Simulation summary

[r2SCAN+rVV10 shifted to the HSE06 gap] Rb3Ca2PbBr9 [P-3m1]: n(0) = 1.78, electronic dielectric constant = 3.16, RI at 589 nm = 1.82, double refraction at long wavelengths = 0.002, birefringence value (Δn) at λ = 589 nm = 0.002, Abbe number = 25
[r2SCAN+U+rVV10 shifted to the HSE06 gap] CsAgMnBr4 [P21/m]: n(0) = 1.85, electronic dielectric constant = 3.42, RI at 589 nm = 1.89, double refraction at long wavelengths = 0.036, birefringence value (Δn) at λ = 589 nm = 0.037, Abbe number = 28
[r2SCAN shifted to the HSE06 gap] cubic NaNpF6 [Fm-3m, #225]: n(0) = 1.41, electronic dielectric constant = 1.99, RI at 589 nm = 1.42, Abbe number = 50, threshold energy for direct absorption of 1 per micrometer = 6.42 eV, theoretical energy difference ΔE (absorption onset minus band gap) = 2.92 eV
[r2SCAN+U+rVV10 shifted to the HSE06 gap] TlVBr2F [P4/mmm]: n(0) = 2.10, electronic dielectric constant = 4.39, RI at 589 nm = 2.17, double refraction at long wavelengths = 0.075, birefringence value (Δn) at λ = 589 nm = 0.079, threshold energy for direct absorption of 1 per micrometer = 3.32 eV
[r2SCAN shifted to the HSE06 gap] monoclinic Li2Ga2Se3S [C2, #5]: n(0) = 2.28, electronic dielectric constant = 5.21, RI at 589 nm = 2.40, double refraction at long wavelengths = 0.027, birefringence value (Δn) at λ = 589 nm = 0.037, Abbe number = 15
[r2SCAN+U shifted to the HSE06 gap] triclinic Al19CrO30 [P1, #1]: n(0) = 1.72, electronic dielectric constant = 2.95, RI at 589 nm = 1.73, double refraction at long wavelengths = 0.010, birefringence value (Δn) at λ = 589 nm = 0.011, Abbe number = 86
[r2SCAN+rVV10 shifted to the HSE06 gap] trigonal NaYMgCl6 [P-31c, #163]: n(0) = 1.70, electronic dielectric constant = 2.89, RI at 589 nm = 1.72, double refraction at long wavelengths = 0.023, birefringence value (Δn) at λ = 589 nm = 0.025, Abbe number = 45
[r2SCAN shifted to the HSE06 gap] green phase BaTm2CuO5: n(0) = 2.00, electronic dielectric constant = 3.99, RI at 589 nm = 2.04, double refraction at long wavelengths = 0.080, birefringence value (Δn) at λ = 589 nm = 0.103, Abbe number = 27
[r2SCAN shifted to the HSE06 gap] tetragonal Ba2ZrTiN4 [P4mm, #99]: n(0) = 2.59, electronic dielectric constant = 6.70, RI at 589 nm = 2.78, double refraction at long wavelengths = 0.086, birefringence value (Δn) at λ = 589 nm = 0.084, threshold energy for direct absorption of 1 per micrometer = 1.92 eV
[r2SCAN+rVV10 shifted to the HSE06 gap] hexagonal SnI2 [P63mc, #186]: n(0) = 2.62, electronic dielectric constant = 6.89, RI at 589 nm = 2.92, double refraction at long wavelengths = 0.058, birefringence value (Δn) at λ = 589 nm = 0.089, threshold energy for direct absorption of 1 per micrometer = 2.65 eV
[r2SCAN shifted to the HSE06 gap] monoclinic La2AgPtO6 [C2/m, #12]: n(0) = 2.74, electronic dielectric constant = 7.53, RI at 589 nm = 2.50, double refraction at long wavelengths = 0.622, birefringence value (Δn) at λ = 589 nm = 0.467, threshold energy for direct absorption of 1 per micrometer = 1.47 eV
[r2SCAN shifted to the HSE06 gap] tetragonal Cs2(UO2)2(SO4)3 [P-421m, #113]: n(0) = 1.69, electronic dielectric constant = 2.84, RI at 589 nm = 1.71, double refraction at long wavelengths = 0.034, birefringence value (Δn) at λ = 589 nm = 0.030, Abbe number = 34 [measured: refractive index 1.643 (at 589 nm, middle principal value)]
[r2SCAN+rVV10 shifted to the HSE06 gap] rhombohedral Cs3Rb3CaCl8 [R-3m, #166]: n(0) = 1.54, electronic dielectric constant = 2.37, RI at 589 nm = 1.56, double refraction at long wavelengths = 0.005, birefringence value (Δn) at λ = 589 nm = 0.006, Abbe number = 49
[r2SCAN+U+rVV10 shifted to the HSE06 gap] tetragonal MnInBr2F [P4/mmm, #123]: n(0) = 2.23, electronic dielectric constant = 4.98, RI at 589 nm = 2.43, double refraction at long wavelengths = 0.051, birefringence value (Δn) at λ = 589 nm = 0.108, threshold energy for direct absorption of 1 per micrometer = 2.17 eV
[r2SCAN shifted to the HSE06 gap] orthorhombic KPO3 [Pnma, #62]: n(0) = 1.50, electronic dielectric constant = 2.26, RI at 589 nm = 1.51, double refraction at long wavelengths = 0.029, birefringence value (Δn) at λ = 589 nm = 0.031, Abbe number = 82 [measured: KPO3 (amorphous): refractive index 1.474 (at 546.1 nm)]
[r2SCAN+rVV10 shifted to the HSE06 gap] C8H18N2O9 [P2/c]: n(0) = 1.57, electronic dielectric constant = 2.46, RI at 589 nm = 1.58, double refraction at long wavelengths = 0.159, birefringence value (Δn) at λ = 589 nm = 0.167, Abbe number = 66
[r2SCAN+U shifted to the HSE06 gap] triclinic Co2Fe3Sb(PO4)6 [P1, #1]: n(0) = 1.76, electronic dielectric constant = 3.09, RI at 589 nm = 1.80, double refraction at long wavelengths = 0.016, birefringence value (Δn) at λ = 589 nm = 0.012, Abbe number = 25
[r2SCAN+rVV10 shifted to the HSE06 gap] orthorhombic KIn2Sn2Cl7 [Imm2, #44]: n(0) = 2.15, electronic dielectric constant = 4.64, RI at 589 nm = 2.39, double refraction at long wavelengths = 0.052, birefringence value (Δn) at λ = 589 nm = 0.061, threshold energy for direct absorption of 1 per micrometer = 2.45 eV
[r2SCAN shifted to the HSE06 gap] monoclinic Ba2Mn2S5 [C2/m, #12]: n(0) = 3.10, electronic dielectric constant = 9.59, RI at 589 nm = 2.65, double refraction at long wavelengths = 1.046, birefringence value (Δn) at λ = 589 nm = 0.261, threshold energy for direct absorption of 1 per micrometer = 0.83 eV
[r2SCAN+U shifted to the HSE06 gap] RbTiF4 [P4/mbm]: n(0) = 1.49, electronic dielectric constant = 2.21, RI at 589 nm = 1.50, double refraction at long wavelengths = 0.038, birefringence value (Δn) at λ = 589 nm = 0.039, Abbe number = 67
[r2SCAN shifted to the HSE06 gap] tetragonal Bi2O3 [P-421c, #114]: n(0) = 2.35, electronic dielectric constant = 5.50, RI at 589 nm = 2.47, double refraction at long wavelengths = 0.032, birefringence value (Δn) at λ = 589 nm = 0.038, threshold energy for direct absorption of 1 per micrometer = 2.87 eV [measured: Bi2O3 (monoclinic, P21/c): refractive index 2.45 (at 589 nm, only one index listed)]
[r2SCAN shifted to the HSE06 gap] orthorhombic CdCr2SeS3 [Imm2, #44]: n(0) = 2.81, electronic dielectric constant = 7.90, RI at 589 nm = 3.25, double refraction at long wavelengths = 0.007, birefringence value (Δn) at λ = 589 nm = 0.033, threshold energy for direct absorption of 1 per micrometer = 2.19 eV
[r2SCAN+U shifted to the HSE06 gap] monoclinic FeW(PO4)2 [P21/m, #11]: n(0) = 1.83, electronic dielectric constant = 3.35, RI at 589 nm = 1.86, double refraction at long wavelengths = 0.035, birefringence value (Δn) at λ = 589 nm = 0.048, threshold energy for direct absorption of 1 per micrometer = 3.53 eV
[r2SCAN+rVV10 shifted to the HSE06 gap] orthorhombic Rb2BeSiSe4 [Fddd, #70]: n(0) = 2.06, electronic dielectric constant = 4.23, RI at 589 nm = 2.13, double refraction at long wavelengths = 0.113, birefringence value (Δn) at λ = 589 nm = 0.127, Abbe number = 20
[r2SCAN+U shifted to the HSE06 gap] FeV2O6 [P21/c]: n(0) = 2.64, electronic dielectric constant = 6.98, RI at 589 nm = 2.98, double refraction at long wavelengths = 0.276, birefringence value (Δn) at λ = 589 nm = 0.486, threshold energy for direct absorption of 1 per micrometer = 2.30 eV
[r2SCAN+U shifted to the HSE06 gap] trigonal K3V3O8 [P-3m1, #164]: n(0) = 1.96, electronic dielectric constant = 3.84, RI at 589 nm = 2.03, double refraction at long wavelengths = 0.024, birefringence value (Δn) at λ = 589 nm = 0.008, Abbe number = 16
[r2SCAN shifted to the HSE06 gap] rhombohedral Fr2Cu3ZrF12 [R-3m, #166]: n(0) = 1.50, electronic dielectric constant = 2.26, RI at 589 nm = 1.51, double refraction at long wavelengths = 0.071, birefringence value (Δn) at λ = 589 nm = 0.079, Abbe number = 64
[r2SCAN shifted to the HSE06 gap] tetragonal Rb2AgLuF6 [I4/m, #87]: n(0) = 1.50, electronic dielectric constant = 2.24, RI at 589 nm = 1.51, double refraction at long wavelengths = 0.003, birefringence value (Δn) at λ = 589 nm = 0.003, Abbe number = 80
[r2SCAN shifted to the HSE06 gap + SOC] cubic Na6BaI8 [Fm-3m, #225]: n(0) = 1.87, electronic dielectric constant = 3.50, RI at 589 nm = 1.93, Abbe number = 23, threshold energy for direct absorption of 1 per micrometer = 4.36 eV, theoretical energy difference ΔE (absorption onset minus band gap) = 0.04 eV
[r2SCAN+rVV10 shifted to the HSE06 gap] Na2LaAcTe4 [P2/m]: n(0) = 2.54, electronic dielectric constant = 6.44, RI at 589 nm = 2.84, double refraction at long wavelengths = 0.117, birefringence value (Δn) at λ = 589 nm = 0.173, threshold energy for direct absorption of 1 per micrometer = 2.75 eV
[r2SCAN+rVV10 shifted to the HSE06 gap] Cs2Ag2SrBr6 [C2/m]: n(0) = 1.77, electronic dielectric constant = 3.15, RI at 589 nm = 1.81, double refraction at long wavelengths = 0.063, birefringence value (Δn) at λ = 589 nm = 0.070, Abbe number = 28
[r2SCAN shifted to the HSE06 gap] hexagonal K2BO3 [P63/mmc, #194]: n(0) = 1.71, electronic dielectric constant = 2.92, RI at 589 nm = 2.60, double refraction at long wavelengths = 0.362, birefringence value (Δn) at λ = 589 nm = 1.617, threshold energy for direct absorption of 1 per micrometer = 2.13 eV